Computed values

crystal; symmetry; method; Frohlich coupling (hole); Frohlich coupling (electron)
monoclinic Li2SnO3; C2/c; r²SCAN; 6.3; 2.3
CaRb2H4; I4/mmm, tetragonal; r²SCAN; 5.3; 3.4
pyrochlore Sc2Si2O7; Fd-3m; r²SCAN; 4.0; 5.8
3R-MoS2; R3m; r²SCAN; 0.0090; 0.0086
magnesium metagermanate ilmenite; -; r²SCAN; 5.0; 1.5
Mg2InNbO6; R3; r²SCAN; 3.8; 2.8
AuP; Imma; r²SCAN; 0.037; 0.032
chalcopyrite CuBSe2; -; r²SCAN; 0.15; 0.14